Simulation summary

rhombohedral Sc2SSe2 (R-3m, no. 166) | PET-OMAD-S+D3(BJ) (machine-learned potential) | bulk modulus 50 GPa
trigonal CaInAlGe2 (P3m1, no. 156) | DFT (PBEsol) | bulk modulus 55 GPa
monoclinic NaIn2GaBr4 (P2/m, no. 10) | DFT (PBEsol) | bulk modulus 22 GPa
orthorhombic BaMgS2 (Pmmn, no. 59) | DFT (PBEsol) | bulk modulus 53 GPa
rhombohedral rubidium azide (RbN3) (R-3m, no. 166) | PET-MAD-S 1.6 (machine-learned potential) | bulk modulus 15 GPa [measured: RbN3 (I4/mcm): bulk modulus 24 GPa]
MgCd2HgS4 (Amm2) | PET-OMat-S+D3(BJ) (machine-learned potential) | bulk modulus 58 GPa
cubic CrNi3S4 (P-43m, no. 215) | MACE-MPA-0 (machine-learned potential) | bulk modulus 57 GPa
monoclinic ordered Si0.75Ge0.25N (Pm, no. 6) | DFT (PBEsol) | bulk modulus 124 GPa